Simulation summary

| Compound | Case | Method | Calculated widest band gap in the vicinity of the Fermi level [eV] | Calculated ε(lowest unoccupied) − ε(highest occupied) [eV] |
|---|---|---|---|---|
| ordered Hf0.75Zr0.25S0.5Se1.5 | neutral vacant hafnium site (Va_Hf) (site 3 of 3) in a sheet, 36-atom cell | HSE06 | 1.801 | 1.801 |